gas-phase dissociative ionization e⁻ + Ru(allyl)I(CO)3 → Ru(allyl)(CO)3⁺ + I + 2 e⁻ by ωB97M-V//ωB97X-D3(BJ) (remark: not checked against measurements) → thermodynamic threshold energy at 0 K 9.04 eV
a free-standing (100) film of 7 cation layers cut from antipolar orthorhombic (Pbca) Hf0.5Zr0.5O2, indexed on a 10.0 × 5.2 × 5.1 Å cell, Hf and Zr in alternate planes, bare by r2SCAN+rVV10 (remark: not checked against measurements) → effective coordination number (ECoN) of cation layer 7 from the higher-vacuum-level surface 5.4
amorphous In-Ga-Zn oxide (In:Ga:Zn = 2:1:1), In atom (with a share of the trapped electrons; neighbours O at 2.07, 2.16 and 2.28 Å; nearest metal In at 3.08 Å; 2.8 Å from the defect) at an O vacancy holding one H (charge -1; as H on metal; the missing O was bonded to 3 In and 1 Zn; nearest metals Zn at 1.8 Å, In at 2.2 Å, In at 2.7 Å, In at 2.8 Å and In at 3.4 Å) by HSE06 ΔSCF on r2SCAN geometries (remark: not checked against measurements; a learned potential made the glass; it may ionize in a larger cell; metals trap two of the electrons, and in HSE06 such forms are almost never as stable as charge +1; without the cell's charged background, about 0.2 eV higher per unit of positive charge) → In 3d core-level binding energy shift relative to the In average in the defect-free film -0.76 eV
gaseous GaCl2(OCH2CF3), name: dichloro(2,2,2-trifluoroethoxo)gallium by ωB97M-V without VV10//ωB97X-D3(BJ) (remark: not checked against measurements) → isotropic static electronic polarizability 12.4 Å^3
the gas-phase dissociative electron attachment e⁻ + SnH2Et → SnHEt⁻ + H by r2SCAN-D4//ωB97X-D3(BJ) (remark: not checked against measurements) → thermodynamic threshold energy at 0 K 0.99 eV
the aqueous cleavage of the Si-O bond of Si(OH)2-O in the ring Si(OH)2O(Si(OH)2O)3 (a cluster model of SiO2) by F⁻, 3 further explicit waters, etchant at 1 mol/L, associative path by LC-ωPBE-D3(BJ)/SMD//B3LYP-D4 (remark: this method missed its lab check) → Gibbs free energy of the reactant complex relative to the separated reactants at 25 °C -10.4 kJ mol⁻¹, free energy of the Si–F bond-forming transition state TS1 relative to the isolated reactants at 25 °C 26.2 kJ mol⁻¹, free energy of the adduct intermediate relative to the isolated reactants at 25 °C 5.2 kJ mol⁻¹, G(TS2) − G(separated reactants) for the Si–O bond-breaking step at 25 °C 45.9 kJ mol⁻¹, Gibbs free energy change from the separated reactants to the product complex at 25 °C 11.9 kJ mol⁻¹
interstitial O at the Σ5(210)[001] STGB in CsCl-type NiAl, 1.36 solute atoms per nm² by RPBE (remark: not checked against measurements) → ΔE$_{seg}$, most stable site, referenced to the like site in bulk NiAl (negative for binding) -2.01 eV
loss of one I atom from adsorbed SiBrI$_{2}$ to the surface, forming SiBrI* and I*, on Si-terminated WSi$_{2}$(112) in the tetragonal phase by r2SCAN+rVV10//rev-vdW-DF2 (remark: the same calculation in rev-vdW-DF2 missed its lab check) → intrinsic activation energy of the surface step, from the adsorbed reactant 0.03 eV
interstitial H in amorphous In-Zn oxide (In:Zn = 1:3) by hybrid DFT (HSE06) (remark: a learned potential made the glass; not checked against measurements; in r2SCAN it would probably ionise first at some sites; a larger cell would probably lower r2SCAN's barrier at some sites) → σ of the lowest single-hop E$_{m}$ over sites (H transfer from metal to metal, charge -1) 0.36 eV
cubic yttrium oxide (Ia-3, #206), point defect $\mathrm{Au_{Y}}$, on the 24d site with 6 O neighbours at a mean 2.28 Å, with the pure elements as reservoirs by rev-vdW-DF2 with HSE06 band edges (remark: not checked against measurements) → formation energy with the Fermi level at midgap 9.77 eV, favoured charge state with the Fermi energy at the middle of the band gap -2 e
ferroelectric Pca2_1 HfO$_{2}$(001) film sandwiched between N-terminated NbN(111) electrodes under short-circuit conditions, 8 cation planes thick, rock-salt NbN strained to fit the film, abrupt single-domain model, polarization counted from cubic fluorite by LDA on r2SCAN+rVV10 geometries (remark: the same calculation in r2SCAN+rVV10 missed its lab check; an electrode reconstructed; includes any change in the interface's bonding) → Δφ$_{Bn}$ on switching P from pointing toward the electrode to pointing away from it -0.90 eV
pseudomorphic Al on Ir(110) by rev-vdW-DF2 (remark: the same calculation in r2SCAN+rVV10 missed its lab check on wetting) → per-atom energy of deposited monolayer 1 relative to the unstrained bulk metal (negative if the film wets the substrate) -2.17 eV, incremental formation energy per atom of layer 2 vs. unstrained bulk metal -0.21 eV, incremental formation energy per atom of layer 3 vs. unstrained bulk metal -0.22 eV, change in surface energy on adding the first monolayer, relative to the bulk metal -3.30 J m-2, energy released per atom on forming the first monolayer from free gas-phase atoms (positive if exothermic) 5.52 eV, energy per atom for the first ML to go subsurface, under the outermost substrate layer 0.58 eV
Cu_2/InP(110) (clean surface), lowest flat-lying form by r2SCAN+rVV10 → minimum Cu–Cu distance within the cluster 2.33 Å, nearest-neighbor distance to a surface P atom 2.21 Å, Q$_{Bader}$ of the cluster 0.20 e, cluster net spin magnetic moment from Hirshfeld analysis 0.0 μB, E$_{adh}$ (vs. isolated cluster at its as-adsorbed geometry, positive if bound) 4.23 eV
two H trapped at one O vacancy in amorphous Ga–Zn–O with an Ga:Zn cation ratio of 1:5 by DD-PBE0 (remark: a learned potential made the glass; not checked against measurements) → σ[ε(+2/0)], site-to-site 0.37 eV, standard deviation over sites of the transition level ε(+2/0), including any exothermic hop at each charge 0.37 eV
the product complex of the gas-phase protolysis RuCp2 + CH3OH → Ru(CH3O)Cp + CpH, singlet by PBE0-D3(BJ)//ωB97X-D3(BJ) (remark: not checked against measurements) → enthalpy minus the summed enthalpies of the isolated reactants, all at 298 K 141.9 kJ mol⁻¹
CH$_{2}$C(O)CHC(CH$_{2}$)O on the silicon-terminated PtSi(011) surface, Miller index referred to axes b < a < c by rev-vdW-DF2 → Bader charge on the adsorbate (net) -1.96 e, ΔWF on adsorption, 1.58 nm² per adsorbate -0.34 eV, maximum harmonic vibrational wavenumber of the adsorbate 3147 cm-1
diamond cubic Si (Fd-3m), interstitial H next to interstitial H, charge 0, nearly D2d symmetry by PBEsol at r2SCAN's lattice → H-H bond distance at the defect in a 64-site cell with one k-point 0.802 Å
hydroxylated m-ZrO$_{2}$(-111) surface (4.5 bridging OH/nm²), reaction Ru(tmm)(CO)3 → Ru(tmm)(CO)2* + CO (Ru(tmm)(CO)3 = tricarbonyl(trimethylenemethane)ruthenium) at a full inhibitor layer of butanethiol (bound by BuSH + OH* → C4H9S* + H2O; 3.0 per nm²), less one molecule per cell,, 1.33 nm² cell, gas at 10 Pa by transition-state theory on ωB97M-V//r2SCAN+rVV10 (remark: not checked against measurements; from a constrained structure, not a true saddle; the constraint may raise the top; with estimated vibrations) → log10 of the surface reaction rate constant relative to the adsorbed state, k in s⁻¹, T = 250 °C -4.4
amorphous InZnO_x (In/Zn = 2/1), In atom (neighbours O at 2.13, 2.13, 2.14, 2.17 and 2.22 Å; nearest metal In at 3.19 Å; 2.17 Å from the defect) at an O vacancy (charge +1; the missing O was bonded to 3 In; nearest metals In at 1.9 Å, In at 2.1 Å, In at 2.2 Å, Zn at 3.5 Å and Zn at 3.6 Å) by LAK on r2SCAN geometries (remark: a learned potential made the glass; the structure isn't a minimum in HSE06; it may ionize in a larger cell; this form is never the stable one in HSE06) → site-projected s spin magnetisation (PAW sphere) 0.008 electrons, on-site p spin magnetisation within the PAW radius 0.006 electrons, d-projected spin population within the atomic PAW sphere 0.004 electrons
Co_2 adsorbed on pristine β-Si$_{3}$N$_{4}$(0001), lowest form found, unreacted with the surface by DFT (PBEsol) (remark: the same calculation in r2SCAN+rVV10 missed its lab check; the surface is metastable, as it has a lower form) → energy per atom to break the cluster up completely into isolated adatoms on the surface -0.01 eV, adatom detachment energy (one atom, final state an isolated adatom) -0.02 eV, ΔE per atom relative to bulk metal 0.71 eV, cohesive energy per atom of the adsorbed cluster, including its bonding to the surface, vs. free atoms (positive = bound) 5.11 eV
CHNH$_{2}$(a) → NH$_{2}$(a) + CH(a), NiSi(111), Ni/Si termination by optB88-vdW//rev-vdW-DF2 (remark: the same calculation in rev-vdW-DF2 missed its lab check) → intrinsic activation energy of the surface step, from the adsorbed reactant 0.63 eV
2H-molybdenum disulfide (P6$_{3}$/mmc, #194), point defect $\mathrm{Fe_{i}}$ by DD-RSH-CAM (remark: a lower state may be missing; a further charge may be stable; this method missed its lab check) → most positive stable charge 2 e, lower limit of the stable charge states -1 e
gas-phase ion-pair formation e⁻ + Sn(OH)(acac) → Sn(acac)⁺ + OH⁻ + e⁻, acac: acetylacetonato by B2GP-PLYP-D3(BJ)//ωB97X-D3(BJ) (remark: not checked against measurements) → thermodynamic threshold energy at 0 K 7.88 eV
amorphous SiO$_{2}$ surface bearing 4.1 OH groups per nm², reaction O-H* + Ru(EtCp)(dmpd) → O-Ru(EtCp)* + Hdmpd (Ru(EtCp)(dmpd) = (2,4-dimethylpentadienyl)(ethylcyclopentadienyl)ruthenium) at a full inhibitor layer of bis(dimethylamino)dimethylsilane (bound by SiMe2(NMe2)2 + H* → SiC4H12N* + C2H7N; 2.1 per nm²), 1.45 nm² cell by ωB97M-V//r2SCAN+rVV10 (remark: not checked against measurements; one patch of a glass that a learned potential made; the slab has a lower form) → transition-state energy relative to the separated reactants 0.37 eV, activation barrier relative to the adsorbed state 1.30 eV, E$_{TS}$(inhibited) − E$_{TS}$(uninhibited), each at its best site 0.83 eV, energy of the adsorbed products relative to the separated reactants -0.06 eV, reaction energy from the separated reactants to the separated products 1.54 eV